amorphous 2:3:1 indium-gallium-zinc oxide, O atom (neighbours Ga at 1.86 Å (which has 4 O), In at 2.13 Å (5 O), In at 2.14 Å (6 O); 3.25 Å from the defect) at an O vacancy (charge +2; the missing O was bonded to 2 In and 1 Ga; nearest metals In at 2.1 Å, In at 2.4 Å, Ga at 2.8 Å, Ga at 3.1 Å and Zn at 3.3 Å)
functional: DFT (r2SCAN)
remark: not checked against measurements; a learned potential made the glass; includes a lasting rearrangement of the glass; without the cell's charged background, about 0.2 eV higher per unit of positive charge; with the core hole its sign may differ
initial-state O 1s binding-energy shift (relative to its element's mean in the defect-free film): -0.34 eV
initial-state O 1s binding-energy shift (relative to the same atom without the defect): -0.64 eV